crystal & system & method & remark & result \\
\hline
gaseous NH & name: imidogen & CCSD(T)//ωB97X-D3(BJ) & a ground state's spin is unsure; spin-contaminated & AIE 13.49 eV \\
gaseous SiCl(OiPr) & name: chloro(isopropoxo)silicon & ωB97M-V//ωB97X-D3(BJ) & not checked against measurements & AIE 8.92 eV \\
gaseous P(iPr)Cl2 & name: dichloro(isopropyl)phosphine & ωB97M-V//ωB97X-D3(BJ) & not checked against measurements & AIE 8.81 eV; adiabatic electron affinity 0.89 eV; E(neutral) − E(anion) at the anion's equilibrium geometry 3.06 eV \\
gaseous InH2(SMe2) & name: (dimethyl sulfide)dihydridoindium & ωB97M-V//ωB97X-D3(BJ) & not checked against measurements & AIE 5.55 eV \\
gaseous CoF(OH) & name: fluoro(hydroxo)cobalt & CCSD(T)//ωB97X-D3(BJ) & not checked against measurements & AIE 10.04 eV \\
gaseous Co(O)H2 & name: dihydridooxocobalt & B2GP-PLYP-D3(BJ)//ωB97X-D3(BJ) & not checked against measurements; the double hybrid and the other functionals disagree; spin-contaminated; a species has a lower, rearranged form; the neutral has a lower form & AIE (cation rearranges) 3.13 eV; EA_vert 3.32 eV \\
gaseous GeF3Br & name: bromotrifluorogermane & r2SCAN-D4//ωB97X-D3(BJ) & not checked against measurements & AIE 11.69 eV; EA_vert 0.52 eV; adiabatic electron affinity 1.98 eV; E(neutral) − E(anion) at the anion's equilibrium geometry 3.65 eV \\
gaseous RhCl2 & name: rhodium dichloride & PBE0-D3(BJ)//ωB97X-D3(BJ) & not checked against measurements; a ground state's spin is unsure & AIE 10.00 eV \\
gaseous Ni(CO)2 & name: dicarbonylnickel & PBE0-D3(BJ)//ωB97X-D3(BJ) & the double hybrid and the other functionals disagree & AIE 7.50 eV \\
gaseous SiClI2 & name: chlorodiiodosilyl radical & CCSD(T)//ωB97X-D3(BJ) & - & AIE 7.36 eV \\
gaseous SiH2Br2 & name: dibromosilane & r2SCAN-D4//ωB97X-D3(BJ) & - & AIE 10.16 eV \\
gaseous Co(OMe) & name: methoxocobalt & ωB97M-V//ωB97X-D3(BJ) & not checked against measurements; a ground state's spin is unsure; spin-contaminated & AIE 7.67 eV; EA_vert 1.04 eV; adiabatic electron affinity 1.15 eV \\